r²SCAN run on Mn3Co (P42/mnm), (001) surface plane finished: electron work function = 3.63 eV